Computed values

Compound; Space group; Case; Method; Remark; Result
gaseous SiHI; -; name: iodosilylene; B2GP-PLYP-D3(BJ)//ωB97X-D3(BJ); not checked against measurements; "E(neutral) − E(anion) with both at the neutral equilibrium geometry 1.24 eV; adiabatic electron affinity (AEA) 1.45 eV; anion vertical electron detachment energy (VEDE) 1.51 eV"
titanium; P63/mmc; vacancy-trapped boron, equilibrated vacancies, P_B2H6 = P_H2 = 1 bar, provided no compound phase forms; DFT (r2SCAN); not checked against measurements; log10 of the boron solubility (atoms per host atom) at 100 °C -3.9
aqueous half-reaction [RuO2(H2O)4]²⁺ + 2 e⁻ ⇌ [Ru(OH)4(H2O)2]; -; -; r2SCAN-D4/SMD//B3LYP-D4 with no outer waters and a literature proton hydration energy; "the same calculation in ωB97M-V/SMD missed its lab check; the method's mean absolute error on like measurements is 0.26 V"; standard reduction potential E° versus the standard hydrogen electrode 1.24 V
SiH3SiH2 on Br/Mo(110) at an Br precoverage of 5.3 atoms/nm²; -; supercell area of 1.12 nm²; rev-vdW-DF2; "the layer rearranges into a higher form than its reference, and a lower one may exist; an adsorbed state may be short-lived"; "adsorbate net charge from Bader charge analysis -0.42 e; change in work function due to adsorption -0.07 eV; top harmonic vibrational frequency of the adsorbed species 2159 cm-1"
gas-phase dissociation Ca(allyl)2 → Ca(allyl) + allyl; -; -; B2GP-PLYP-D3(BJ)//ωB97X-D3(BJ); not checked against measurements; 0 K bond dissociation energy 2.50 eV
the gas-phase dissociative ionization e⁻ + MoOCl(NMe2) → MoOCl + NMe2⁺ + 2 e⁻; -; -; B2GP-PLYP-D3(BJ)//ωB97X-D3(BJ); "not checked against measurements; a ground state's spin is unsure; the ion is taken intact, though it has a lower isomer"; 0 K thermochemical threshold energy 12.29 eV
a free-standing (-111) film of 6 cation layers cut from monoclinic (P21/c) Hf0.5Zr0.5O2; -; Hf and Zr in alternate planes, bare, doped with 2 Gd for Hf and 1 O vacancy per 44 Å² cell, dopants in the second cation layer; LDA on r2SCAN+rVV10 geometries; "not checked against measurements; includes a move of the O vacancy to the surface"; "energy of solution of bixbyite Gd2O3 with formation of monoclinic HfO2 0.024 eV per Gd; doping-induced change in the vacuum level difference (dopant-side surface minus opposite surface) -0.33 eV"
amorphous Al2O3 with 7.2 OH per nm²; -; "reaction C3H9OSi* + H2O → C3H10OSi + OH* at a full inhibitor layer of (dimethylamino)trimethylsilane (bound by SiMe3(NMe2) + H* → SiC3H9* + C2H7N; 2.7 per nm²), 1.11 nm² cell, gas at 10 Pa"; transition-state theory on rev-vdW-DF2//r2SCAN+rVV10; "r2SCAN+rVV10 missed its lab check on layers' densities and losses; a higher saddle may lie on the way; one patch of a glass that a learned potential made; other bonds change too; the slab has a lower form"; "Arrhenius activation energy of the surface reaction starting from the adsorbed state at 250 °C 1.13 eV; log10 of the forward rate constant from the adsorbed state (s⁻¹) at 250 °C 1.7; log10 of the reverse rate constant in s⁻¹ at 250 °C 5.5; log10 of the reaction probability per impingement at T = 250 °C -8.8"